Computed values

BaAg2ScSe4 in I222 was studied in r²SCAN+rVV10, where its spectral reflectance R(λ) at 450 nm equals 28 %, its spectral reflectance R(λ) at 550 nm equals 19 %, its spectral reflectance R(λ) at 633 nm equals 16 % and its spectral reflectance R(λ) at 650 nm equals 18 %. Within DFT (r2SCAN), Ta2Nb9 in C2/m is found to have a reflectance dip wavelength of 580 nm and a reflectivity at the bottom of the spectral dip of 50 %. Within DFT (r2SCAN), CdSeF₆ in R3̄, rhombohedral is found to have a VB1–VB2 splitting of 2.08 eV. BaPd₉Ge₂ in I4₁/amd, tetragonal was studied in DFT (r2SCAN), where its L* value equals 81, its a* equals 1, its CIE 1976 b* coordinate equals 1 and its CIELAB chroma C* equals 2.